Calculated properties

* amorphous In2O3, In atom (bonded to 4 O; to 5 O without the defect; 2.51 Å from the defect) at an O vacancy (charge +2; the missing O was bonded to 4 In; nearest metals In at 2.3 Å, In at 2.5 Å, In at 2.5 Å, In at 2.7 Å and In at 3.7 Å): HSE06 on r2SCAN geometries (remark: such values missed their lab check, which had only other elements; a learned potential made the glass) ¹¹⁵In quadrupole coupling C_Q (eQV_zz/h) -198 MHz